DFT results

Within r2SCAN with semicore states, a Ga atom (bonded to 4 O at 1.83 to 1.92 Å) (the lower in coupling of 2 such) in amorphous InGaO_x (In/Ga = 1/1) (undefected host, quenched structure no. 7) (remark: such values missed their lab check; a learned potential made the glass) is found to have a quadrupole coupling C_Q of ⁷¹Ga of 17.3 MHz.
Within LAK on r2SCAN geometries, a Ga atom (bonded to 5 O at 1.82 to 2.19 Å) in amorphous In-Ga oxide (In:Ga = 2:1) (defect-free, quenched sample 3) (remark: such values missed their lab check; a learned potential made the glass) is found to have a quadrupole coupling C_Q of ⁷¹Ga of -26.9 MHz.
A Ga atom (bonded to 5 O; 3.38 Å from the defect) at an O vacancy with one H 2.9 Å away (charge -1; as H on metal; the missing O was bonded to 2 In, 1 Ga and 1 Zn; the metals nearest to the vacant site are Ga at 1.4 Å, In at 2.0 Å, In at 2.2 Å, Zn at 2.4 Å and Ga at 3.2 Å) in In-Ga-Zn oxide (amorphous, 3:1:1 metal atomic ratio) was studied in r2SCAN meta-GGA (remark: such values missed their lab check; a learned potential made the glass; the structure isn't a minimum in HSE06; it may ionize in a larger cell; metals trap two of the electrons, and in HSE06 such forms are almost never as stable as charge +1), where its quadrupole coupling C_Q of ⁷¹Ga equals -10.1 MHz and its field-gradient asymmetry η equals 0.81.
Within HSE06 on r2SCAN geometries, a Ga atom (bonded to 5 O; 3.81 Å from the defect) at interstitial H (charge -1; as a hydroxyl; nearest metals Ga at 2.5 Å, Zn at 2.5 Å, Ga at 2.5 Å, Ga at 2.7 Å and Ga at 2.8 Å) in amorphous GaZnO_x (Ga/Zn = 2/1) (remark: such values missed their lab check; a learned potential made the glass; metals trap two of the electrons; the sign means little, as η is near 1) is found to have a quadrupole coupling C_Q of ⁷¹Ga of -18.7 MHz.
A Ga atom (bonded to 4 O; 3.09 Å from the defect) at an O vacancy with one H 2.1 Å away (charge -1; as H on metal; the missing O was bonded to 1 In, 1 Ga and 1 Zn; the metals nearest to the vacant site are Zn at 1.5 Å, Ga at 1.6 Å, In at 2.4 Å, Ga at 3.1 Å and Zn at 3.3 Å) in In-Ga-Zn oxide (amorphous, 1:3:2 metal atomic ratio) was studied in LAK on r2SCAN geometries (remark: such values missed their lab check; a learned potential made the glass; the structure isn't a minimum in HSE06; metals trap two of the electrons, and in HSE06 such forms are almost never as stable as charge +1), where its quadrupole coupling C_Q of ⁷¹Ga equals 16.1 MHz.
Within HSE06 on r2SCAN geometries, a Ga atom (bonded to 4 O; 1.71 Å from the defect) at an O vacancy holding one H (charge +1; as H on metal; the missing O was bonded to 2 Ga and 1 Zn; nearest metals Ga at 1.7 Å, Ga at 1.7 Å, Zn at 2.6 Å, Ga at 3.5 Å and Zn at 3.5 Å) in amorphous In-Ga-Zn oxide (In:Ga:Zn = 2:3:1) (remark: such values missed their lab check; a learned potential made the glass; includes a lasting rearrangement of the glass) is found to have a quadrupole coupling C_Q of ⁷¹Ga of 11.5 MHz.
A Ga atom (neighbours O at 1.82, 1.88, 1.89 and 1.89 Å; nearest metal Ga at 3.02 Å; 2.87 Å from the defect) at interstitial H (charge +1; as a hydroxyl; nearest metals Ga at 2.4 Å, Ga at 2.5 Å, Zn at 2.6 Å, Zn at 2.7 Å and Ga at 2.9 Å) in amorphous In-Ga-Zn oxide (In:Ga:Zn = 1:3:6) was studied in LAK on r2SCAN geometries (remark: such values missed their lab check; a learned potential made the glass), where its quadrupole coupling C_Q of ⁷¹Ga equals 9.8 MHz and its field-gradient asymmetry η equals 0.67.
Within HSE06 on r2SCAN geometries, a Ga atom (bonded to 4 O; 3.89 Å from the defect) at an O vacancy with one H 4.1 Å away (charge -1; as H on metal; the missing O was bonded to 2 Ga and 1 Zn; the metals nearest to the vacant site are In at 2.0 Å, In at 2.1 Å, In at 2.4 Å, Ga at 2.8 Å and Ga at 3.5 Å) in amorphous-phase InGaZnO₄ (remark: such values missed their lab check; a learned potential made the glass; it may ionize in a larger cell; metals trap two of the electrons, and in HSE06 such forms are almost never as stable as charge +1) is found to have a quadrupole coupling C_Q of ⁷¹Ga of -27.0 MHz.